Calculated properties

We ran vdW-DF-cx on Al3B5N8 [Pmm2, no. 25] and found that its calculated smallest direct gap is 2.958 eV.